Simulation summary

We ran rev-vdW-DF2 on 6-atom Nb cluster on the clean buckled-dimer Si(100)-p(2×2) surface (minimum-energy configuration found, non-reacted with the surface) (remark: the same calculation in r2SCAN+rVV10 missed its lab check; an atom lies within the surface; rests on an intact structure that is metastable against reacting with the surface; the flat form isn't level) and found that its formation energy per atom with respect to bulk metal is 0.66 eV, its energy to split into supported clusters of 4 and 2 atoms is 1.36 eV and its energy to split into supported clusters of 3 and 3 atoms is 1.52 eV.